LDA predicts that In<sub>2</sub>GaAlSe<sub>4</sub> (space group C2) (+3% isotropic strain within the (001) plane) has a volume of 26.9 Å³/atom.